Computed values

compound & space group & system & method & remark & result \\
\hline
tetragonal ZrNi$_{2}$Si$_{2}$ & I4/mmm, no. 139 & - & DFT (PBEsol) & without LO-TO splitting & highest Γ-point phonon frequency 500 cm⁻¹ \\
tetragonal Ba$_{2}$ZnGa & P4/mmm, no. 123 & - & DFT (r2SCAN) & - & D$_{calc}$ 5.007 g/cm³; average nearest-neighbor distance ⟨d$_{NN}$⟩ 3.534 Å; unit cell dimension a 5.804 Å; unit cell dimension c 4.034 Å; mean Ga-site bond distance (CN = 8) 3.534 Å \\
laitakarite (Bi4Se3) & R-3m & +3% biaxial strain in the (0001) plane & r²SCAN+D3(BJ) & without LO-TO splitting & highest Γ-point phonon frequency 156 cm⁻¹ \\
rhombohedral ordered Sr$_{1.75}$Ca$_{0.25}$P & R3m, no. 160 & - & DFT (PBEsol) & without LO-TO splitting & highest Γ-point phonon frequency 261 cm⁻¹ \\
hexagonal ordered W$_{0.25}$Mo$_{0.75}$Ru & P-6m2, no. 187 & - & hybrid DFT (HSE06) & - & bulk modulus B 322 GPa \\
trigonal KTlO$_{2}$ & P-3m1, no. 164 & - & DFT (PBEsol) & - & orientationally averaged effective hole mass (harmonic average) 1.110 m0; Voigt–Reuss–Hill shear modulus 29.39 GPa; VRH-averaged elastic modulus E 78.30 GPa; elastic tensor component C$_{11}$ 143.1 GPa; elastic tensor component C$_{12}$ 65.11 GPa \\
cubic Nb$_{3}$Rh & Pm-3n, no. 223 & - & HSE03+SOC & - & DOS near E$_{F}$ (about ±0.2 eV) 0.461 states/eV per atom \\
orthorhombic HZnOF & Pnma, no. 62 & under +3% shear between [100] and [010] & hybrid DFT (HSE06) & without LO-TO splitting & highest Γ-point phonon frequency 3742 cm⁻¹ \\
monoclinic CaLaLiS$_{3}$ & C2/m, no. 12 & - & DFT (r2SCAN) & - & ε(0) 16.0 \\
cubic Be$_{4}$Te$_{3}$O & P-43m, no. 215 & - & r²SCAN+D3(BJ) & doubtful: it includes the strain energy of another functional's geometry & heat of formation -0.65 eV per atom \\
tetragonal ZrTe & P4/nmm, no. 129 & (001) plane strained biaxially by +2.4% & optB88-vdW & - & E(ε) − E(0) 17.12 meV/atom; average of the two in-plane principal stresses (tension taken as positive) 4.195 GPa \\
orthorhombic ordered Cs$_{0.25}$Rb$_{0.25}$Li$_{0.5}$Br & Amm2, no. 38 & - & WC & doubtful: it includes the strain energy of another functional's geometry & heat of formation -1.77 eV per atom \\